the aqueous cleavage of the V-O bond of VO(OH)2-OVO(OH)2 (a cluster model of V2O5) by F⁻ (3 further explicit waters, etchant at 1 mol/L, a path on which the metal first binds the new group) was studied in ωB97M-V/SMD//B3LYP-D4 (remark: this method missed its lab check; includes the metal's uptake of water; the metal may hold too few waters; forms with a further bridge, which can be much lower, were left out), where its electronic energy of the pre-cleavage intermediate bearing a new non-water ligand on the metal, referenced to the free reactants equals -101.5 kJ/mol.